Sc2IrGa6 [Cmmm] | r2SCAN meta-GGA | Im ε_inter at ħω = 3 eV 16 | Im ε_inter at ħω = 5 eV 12
ScCu2Au [Pmmn] | r2SCAN meta-GGA | Im ε_inter at ħω = 3 eV 13 | Im ε_inter at ħω = 5 eV 11
Ag6Au3In2 [C2/m] | r2SCAN meta-GGA | Im ε_inter at ħω = 3 eV 5.9 | Im ε_inter at ħω = 5 eV 3.6
Sr2PtGe2 [C2/m] | r2SCAN meta-GGA | Im ε_inter at ħω = 0.5 eV 38 | Im ε_inter at ħω = 0.75 eV 21 | Im ε_inter at ħω = 1 eV 14 | Im ε_inter at ħω = 1.25 eV 12 | Im ε_inter at ħω = 1.5 eV 11 | Im ε_inter at ħω = 2 eV 9.7
Hf6Ga2B [P-62m] | r2SCAN meta-GGA | Im ε_inter at ħω = 3 eV 13 | Im ε_inter at ħω = 5 eV 9.6
SrPtGe [P2_13] | r2SCAN meta-GGA | Im ε_inter at ħω = 3 eV 12 | Im ε_inter at ħω = 5 eV 4.7
ZnGa5Al [P4/mmm] | r2SCAN meta-GGA | Im ε_inter at ħω = 0.5 eV 156 | Im ε_inter at ħω = 0.75 eV 82 | Im ε_inter at ħω = 1 eV 80 | Im ε_inter at ħω = 1.25 eV 62 | Im ε_inter at ħω = 1.5 eV 66 | Im ε_inter at ħω = 2 eV 32
Sr2Rh4InSn3 [P-4m2] | r2SCAN meta-GGA | Im ε_inter at ħω = 0.5 eV 83 | Im ε_inter at ħω = 0.75 eV 56 | Im ε_inter at ħω = 1 eV 34 | Im ε_inter at ħω = 1.25 eV 27 | Im ε_inter at ħω = 1.5 eV 19 | Im ε_inter at ħω = 2 eV 13
Sc3TiP4 [Cmmm] | r2SCAN meta-GGA | Im ε_inter at ħω = 3 eV 12 | Im ε_inter at ħω = 5 eV 8.9
Y2NiN2 [I4/mmm] | r2SCAN meta-GGA | Im ε_inter at ħω = 3 eV 4.2 | Im ε_inter at ħω = 5 eV 5.8
LaScPt2Al [I-4m2] | r2SCAN meta-GGA | Im ε_inter at ħω = 0.5 eV 55 | Im ε_inter at ħω = 0.75 eV 43 | Im ε_inter at ħω = 1 eV 47 | Im ε_inter at ħω = 1.25 eV 27 | Im ε_inter at ħω = 1.5 eV 20 | Im ε_inter at ħω = 2 eV 14
Ba2Pd6SiSb [R-3m] | r2SCAN meta-GGA | Im ε_inter at ħω = 0.5 eV 20 | Im ε_inter at ħω = 0.75 eV 29 | Im ε_inter at ħω = 1 eV 28 | Im ε_inter at ħω = 1.25 eV 12 | Im ε_inter at ħω = 1.5 eV 17 | Im ε_inter at ħω = 2 eV 14
YPd4Al8 [I4/mmm] | r2SCAN meta-GGA | Im ε_inter at ħω = 3 eV 16 | Im ε_inter at ħω = 5 eV 7.7
Sc4SnBiTe2 [P2/m] | r2SCAN+rVV10 | Im ε_inter at ħω = 3 eV 11 | Im ε_inter at ħω = 5 eV 8.2
Sr2CaMg5 [I4/mmm] | r2SCAN meta-GGA | Im ε_inter at ħω = 0.5 eV 65 | Im ε_inter at ħω = 0.75 eV 29 | Im ε_inter at ħω = 1 eV 22 | Im ε_inter at ħω = 1.25 eV 22 | Im ε_inter at ħω = 1.5 eV 16 | Im ε_inter at ħω = 2 eV 11
PtAg4Au [C2/m] | r2SCAN meta-GGA | Im ε_inter at ħω = 0.5 eV 51 | Im ε_inter at ħω = 0.75 eV 34 | Im ε_inter at ħω = 1 eV 21 | Im ε_inter at ħω = 1.25 eV 15 | Im ε_inter at ħω = 1.5 eV 12 | Im ε_inter at ħω = 2 eV 11
Ba3Ca4Au4 [Immm] | r2SCAN meta-GGA | Im ε_inter at ħω = 3 eV 2.4 | Im ε_inter at ħω = 5 eV 5.6
Hf4NiRh [I422] | r2SCAN meta-GGA | Im ε_inter at ħω = 0.5 eV 82 | Im ε_inter at ħω = 0.75 eV 75 | Im ε_inter at ħω = 1 eV 58 | Im ε_inter at ħω = 1.25 eV 42 | Im ε_inter at ħω = 1.5 eV 32 | Im ε_inter at ħω = 2 eV 20
Sc2ZnS [Cmcm] | r2SCAN meta-GGA | Im ε_inter at ħω = 3 eV 5.6 | Im ε_inter at ħω = 5 eV 5.9
Ba8PdPt2In [P2/m] | r2SCAN meta-GGA | Im ε_inter at ħω = 0.5 eV 24 | Im ε_inter at ħω = 0.75 eV 25 | Im ε_inter at ħω = 1 eV 25 | Im ε_inter at ħω = 1.25 eV 20 | Im ε_inter at ħω = 1.5 eV 17 | Im ε_inter at ħω = 2 eV 9.0
MoNiIr [P2_1/m] | r2SCAN meta-GGA | Im ε_inter at ħω = 0.5 eV 78 | Im ε_inter at ħω = 0.75 eV 62 | Im ε_inter at ħω = 1 eV 50 | Im ε_inter at ħω = 1.25 eV 49 | Im ε_inter at ħω = 1.5 eV 46 | Im ε_inter at ħω = 2 eV 40
MgGaAl4 [Cmmm] | r2SCAN meta-GGA | Im ε_inter at ħω = 0.5 eV 164 | Im ε_inter at ħω = 0.75 eV 94 | Im ε_inter at ħω = 1 eV 68 | Im ε_inter at ħω = 1.25 eV 43 | Im ε_inter at ħω = 1.5 eV 38 | Im ε_inter at ħω = 2 eV 33
CaAu6Sn2 [P4/mmm] | r2SCAN meta-GGA | Im ε_inter at ħω = 3 eV 9.7 | Im ε_inter at ħω = 5 eV 4.7
Ca3Ir3Zn [Cmcm] | r2SCAN meta-GGA | Im ε_inter at ħω = 0.5 eV 48 | Im ε_inter at ħω = 0.75 eV 26 | Im ε_inter at ħω = 1 eV 19 | Im ε_inter at ħω = 1.25 eV 18 | Im ε_inter at ħω = 1.5 eV 17 | Im ε_inter at ħω = 2 eV 17
SrMgAg [P-62m] | r2SCAN meta-GGA | Im ε_inter at ħω = 0.5 eV 88 | Im ε_inter at ħω = 0.75 eV 46 | Im ε_inter at ħω = 1 eV 26 | Im ε_inter at ħω = 1.25 eV 20 | Im ε_inter at ħω = 1.5 eV 14 | Im ε_inter at ħω = 2 eV 7.3
Ca2Pt4InGa3 [P-4m2] | r2SCAN meta-GGA | Im ε_inter at ħω = 3 eV 7.3 | Im ε_inter at ħω = 5 eV 6.6
Ir6In5B2 [P-62m] | r2SCAN meta-GGA | Im ε_inter at ħω = 3 eV 9.5 | Im ε_inter at ħω = 5 eV 12
La6IrPt5 [C2/m] | r2SCAN meta-GGA | Im ε_inter at ħω = 3 eV 16 | Im ε_inter at ħω = 5 eV 9.2
TaNb2Rh5 [Pbam] | r2SCAN meta-GGA | Im ε_inter at ħω = 0.5 eV 77 | Im ε_inter at ħω = 0.75 eV 63 | Im ε_inter at ħω = 1 eV 43 | Im ε_inter at ħω = 1.25 eV 42 | Im ε_inter at ħω = 1.5 eV 38 | Im ε_inter at ħω = 2 eV 30
SrMgRh2Ga2 [P-3m1] | r2SCAN meta-GGA | Im ε_inter at ħω = 0.5 eV 53 | Im ε_inter at ħω = 0.75 eV 43 | Im ε_inter at ħω = 1 eV 31 | Im ε_inter at ħω = 1.25 eV 28 | Im ε_inter at ħω = 1.5 eV 18 | Im ε_inter at ħω = 2 eV 15
Sc2MgPt4Ga [R-3m] | r2SCAN meta-GGA | Im ε_inter at ħω = 0.5 eV 104 | Im ε_inter at ħω = 0.75 eV 81 | Im ε_inter at ħω = 1 eV 31 | Im ε_inter at ħω = 1.25 eV 12 | Im ε_inter at ħω = 1.5 eV 8.3 | Im ε_inter at ħω = 2 eV 4.5
ScMg2Ru [Immm] | r2SCAN meta-GGA | Im ε_inter at ħω = 0.5 eV 9.9 | Im ε_inter at ħω = 0.75 eV 18 | Im ε_inter at ħω = 1 eV 24 | Im ε_inter at ħω = 1.25 eV 34 | Im ε_inter at ħω = 1.5 eV 35 | Im ε_inter at ħω = 2 eV 20